{"compound": "Zr2HfN3", "space_group": "I4/mmm, No. 139", "system": "C at the N position (CN) (next to 4 Hf and 2 Zr), 16.7% C", "method": "PBE", "electronic DOS in a window of about ±0.4 eV centered on the Fermi energy [states/eV per atom]": 0.295}
{"compound": "In2SbBi", "space_group": "P4mm, No. 99", "method": "LDA", "electronic DOS in a window of about ±0.4 eV centered on the Fermi energy [states/eV per atom]": 0.355}
{"compound": "TaGe2 (tantalum digermanide)", "space_group": "P6222, No. 180", "method": "RPBE", "electronic DOS in a window of about ±0.4 eV centered on the Fermi energy [states/eV per atom]": 0.341}
{"compound": "MoTaSe4", "space_group": "P-6m2, No. 187", "method": "r²SCAN", "electronic DOS in a window of about ±0.4 eV centered on the Fermi energy [states/eV per atom]": 0.341}
{"compound": "Ru8Ge2BP", "space_group": "I4mm, No. 107", "method": "r²SCAN", "electronic DOS in a window of about ±0.4 eV centered on the Fermi energy [states/eV per atom]": 0.832}
{"compound": "Al3Ag3TaTi", "space_group": "Pmm2, No. 25", "system": "neutral Al-on-Ti antisite defect (AlTi), 32-atom cell", "method": "r²SCAN", "electronic DOS in a window of about ±0.4 eV centered on the Fermi energy [states/eV per atom]": 0.587}
{"compound": "Hf2SSe2Te", "space_group": "Pm, No. 6", "method": "r2SCAN+D3(BJ)", "electronic DOS in a window of about ±0.4 eV centered on the Fermi energy [states/eV per atom]": 0.057}
{"compound": "Sr2CuAsO6", "space_group": "Fm-3m", "system": "In substituting for As, 1 in 4", "method": "PBE", "remark": "doubtful", "electronic DOS in a window of about ±0.4 eV centered on the Fermi energy [states/eV per atom]": 0.538}
{"compound": "Sc3ThAs4", "space_group": "Pm-3m, No. 221", "system": "Sr at the Th position (SrTh), 1 in 4", "method": "rev-vdW-DF2", "electronic DOS in a window of about ±0.4 eV centered on the Fermi energy [states/eV per atom]": 0.226}
{"compound": "Zn3As2P4", "space_group": "P-43m", "method": "PBEsol", "electronic DOS in a window of about ±0.4 eV centered on the Fermi energy [states/eV per atom]": 0.236}
{"compound": "Al2Ag3Ni3", "space_group": "Pmm2, No. 25", "method": "r²SCAN", "electronic DOS in a window of about ±0.4 eV centered on the Fermi energy [states/eV per atom]": 0.535}
{"compound": "beta-zirconium", "method": "PBEsol", "electronic DOS in a window of about ±0.4 eV centered on the Fermi energy [states/eV per atom]": 1.886}
{"compound": "Mo3Si (trimolybdenum silicide)", "space_group": "Fm-3m, No. 225", "system": "In at the Si position (InSi), 1 in 8", "method": "PBE", "electronic DOS in a window of about ±0.4 eV centered on the Fermi energy [states/eV per atom]": 0.780}
{"compound": "SnSi4C2Ge3", "space_group": "Cm, No. 8", "system": "neutral Ge self-interstitial (Ge_i), 30-atom cell", "method": "r2SCAN+SOC", "electronic DOS in a window of about ±0.4 eV centered on the Fermi energy [states/eV per atom]": 0.040}
{"compound": "GeSi2C2Sn", "space_group": "P3m1", "method": "rVV10", "electronic DOS in a window of about ±0.4 eV centered on the Fermi energy [states/eV per atom]": 0.118}
{"compound": "Ti4S4Te3Se", "space_group": "P3m1, No. 156", "method": "PBE+D3(BJ)", "electronic DOS in a window of about ±0.4 eV centered on the Fermi energy [states/eV per atom]": 0.420, "E_mix (ref. TiSSe and TiSTe, both P3m1) [meV per atom]": -1.186}
{"compound": "MoWC2", "space_group": "Pmm2, No. 25", "method": "WC", "electronic DOS in a window of about ±0.4 eV centered on the Fermi energy [states/eV per atom]": 0.192}
{"compound": "Nb7TaN8", "space_group": "Fmm2, No. 42", "system": "neutral N vacancy (VN) (site 3 of 3), 32-atom cell", "method": "PBEsol", "remark": "doubtful", "electronic DOS in a window of about ±0.4 eV centered on the Fermi energy [states/eV per atom]": 0.255}
{"compound": "Si3CGe2", "space_group": "P3m1, No. 156", "system": "neutral Si-on-C antisite defect (SiC), 24-atom cell", "method": "LDA", "electronic DOS in a window of about ±0.4 eV centered on the Fermi energy [states/eV per atom]": 0.125}
{"compound": "Pt2TiS2Se4", "space_group": "P3m1, No. 156", "system": "neutral Se-on-Pt antisite defect (SePt) (next to 3 S and 3 Se), 36-atom cell", "method": "rev-vdW-DF2", "electronic DOS in a window of about ±0.4 eV centered on the Fermi energy [states/eV per atom]": 0.322}
{"compound": "WN (tungsten mononitride)", "space_group": "P63mc, No. 186", "system": "O at the N position (ON), 1 in 18", "method": "r²SCAN", "electronic DOS in a window of about ±0.4 eV centered on the Fermi energy [states/eV per atom]": 0.608}
{"compound": "double perovskite barium iron molybdate", "system": "W at the Mo position (WMo), 1 in 4", "method": "RPBE", "electronic DOS in a window of about ±0.4 eV centered on the Fermi energy [states/eV per atom]": 0.219, "spin polarisation in the vicinity of the Fermi level [%]": -97.83, "net magnetic moment of the simulation cell (spin only) [Bohr magnetons]": 16, "largest local spin magnetic moment μ_spin [Bohr magnetons]": 3.703}
{"compound": "Ti3C2F", "space_group": "P-4m2, No. 115", "system": "P at the C position (PC), 1 in 8", "method": "PBE", "electronic DOS in a window of about ±0.4 eV centered on the Fermi energy [states/eV per atom]": 0.672}
{"compound": "TiTaCN", "space_group": "R3m", "system": "P substituting for N, 14.3% P", "method": "PBE", "electronic DOS in a window of about ±0.4 eV centered on the Fermi energy [states/eV per atom]": 0.346}